{"formula": "InGaZnO4", "sg": "P2/m", "case": "nearest-neighbor N_O–V_Zn pair, with its cations ordered, on the O site with 2 Ga + 2 Zn neighbours at a mean 2.03 Å, net spin 0 μB at charge -1 and 1 μB at charge -2, in a metastable form at charge -1", "xc": "DD-r²SCAN", "remark": "one charge is never the lowest (negative U); a lower electronic state was found; such barriers missed their lab check, and real ones can be far lower", "classical electron capture barrier at charge -1 from the configuration coordinate diagram [eV]": 1.02, "Marcus-theory energy barrier to electron capture, initial charge -1 [eV]": 1.37, "classical h⁺ capture barrier (CCD curve crossing, q_initial = -2) [eV]": 0.04, "Marcus barrier height for hole trapping at the defect with charge -2 [eV]": 0.02}
{"formula": "zincblende ZnTe", "case": "V_Zn, net spin 0 μB at charge 0 and 1 μB at charge -1", "xc": "r2SCAN", "remark": "the spin is unsure; one vibration describes it poorly; one charge would lose its carrier to a band; from an extrapolated curve; such barriers missed their lab check, and real ones can be far lower", "classical h⁺ capture barrier (CCD curve crossing, q_initial = -1) [eV]": 0.49}
{"formula": "beta-Ga2O3", "sg": "C2/m", "case": "Re_Ga, on the Ga site with 4 O neighbours at a mean 1.84 Å, net spin 0 μB at charge +4 and 1 μB at charge +3, in a metastable form at charge +3", "xc": "HSE06", "remark": "one vibration describes it poorly; the host also self-traps holes; such barriers missed their lab check, and real ones can be far lower", "classical h⁺ capture barrier (CCD curve crossing, q_initial = +3) [eV]": 0.05, "Marcus barrier height for hole trapping at the defect with charge +3 [eV]": 0.04}
{"formula": "HfZrO4", "sg": "Pc", "case": "La on Zr's site next to a vacancy of O, on the O site with 1 Hf + 2 Zr neighbours at a mean 2.11 Å, net spin 0 μB at charge +1 and 1 μB at charge 0", "xc": "HSE06", "remark": "from an extrapolated curve; such barriers missed their lab check, and real ones can be far lower", "classical electron capture barrier at charge +1 from the configuration coordinate diagram [eV]": 0.07}
{"formula": "rutile TiO2", "sg": "P42/mnm", "case": "Cu on Ti's site, net spin 2 μB at charge -1 and 1 μB at charge -2", "xc": "HSE06", "remark": "depends on the cell's size; from an extrapolated curve; such barriers missed their lab check, and real ones can be far lower", "classical electron capture barrier at charge -1 from the configuration coordinate diagram [eV]": 1.34}
{"formula": "α-quartz SiO2", "case": "Ag_Si, net spin 2 μB at charge +1 and 1 μB at charge 0", "xc": "r2SCAN", "remark": "the same atoms are lower as another defect; one charge would lose its carrier to a band; such barriers missed their lab check, and real ones can be far lower", "classical h⁺ capture barrier (CCD curve crossing, q_initial = 0) [eV]": 0.14}
{"formula": "rhombohedral perovskite LaAlO3", "case": "V_La, net spin 4 μB at charge +1 and 3 μB at charge 0", "xc": "HSE06", "remark": "the spin is unsure; a real capture probably passes through an excited state; from an extrapolated curve; such barriers missed their lab check, and real ones can be far lower", "classical h⁺ capture barrier (CCD curve crossing, q_initial = 0) [eV]": 0.12, "Marcus barrier height for hole trapping at the defect with charge 0 [eV]": 0.12}
{"formula": "wurtzite AlN", "sg": "P63mc", "case": "Cl on N's site, net spin 0 μB at charge +2 and 1 μB at charge +1", "xc": "r2SCAN", "remark": "from an extrapolated curve; such barriers missed their lab check, and real ones can be far lower", "classical electron capture barrier at charge +2 from the configuration coordinate diagram [eV]": 0.02, "Marcus-theory energy barrier to electron capture, initial charge +2 [eV]": 0.03, "Marcus barrier height for hole trapping at the defect with charge +1 [eV]": 1.62}
{"formula": "zincblende BN", "case": "vanadium substitutional on B, net spin 2 μB at charge 0 and 3 μB at charge -1", "xc": "HISS", "remark": "from an extrapolated curve; such barriers missed their lab check, and real ones can be far lower", "classical electron capture barrier at charge 0 from the configuration coordinate diagram [eV]": 0.02}
{"formula": "α-Al2O3", "sg": "R-3c", "case": "Te_O, net spin 1 μB at charge -1 and 0 μB at charge -2", "xc": "r2SCAN", "remark": "one charge is never the lowest (negative U); such barriers missed their lab check, and real ones can be far lower", "classical electron capture barrier at charge -1 from the configuration coordinate diagram [eV]": 0.35}
{"formula": "monoclinic ZrO2", "sg": "P21/c", "case": "As on O's site, on the O site with 4 Zr neighbours at a mean 2.21 Å, net spin 0 μB at charge +5 and 1 μB at charge +4, in a metastable form at charge +5", "xc": "r2SCAN", "remark": "it has rearranged away from the named sites; one charge is never the lowest (negative U); an unsure charge correction; the carrier changes its orbital on the way; the host also self-traps holes; such barriers missed their lab check, and real ones can be far lower", "classical h⁺ capture barrier (CCD curve crossing, q_initial = +4) [eV]": 0.07, "Marcus barrier height for hole trapping at the defect with charge +4 [eV]": 0.11}
{"formula": "beta-Si3N4", "case": "C_Si, net spin 1 μB at charge +1 and 0 μB at charge 0", "xc": "DD-r²SCAN", "remark": "one vibration describes it poorly; from an extrapolated curve; such barriers missed their lab check, and real ones can be far lower", "classical h⁺ capture barrier (CCD curve crossing, q_initial = 0) [eV]": 0.04, "Marcus barrier height for hole trapping at the defect with charge 0 [eV]": 0.02}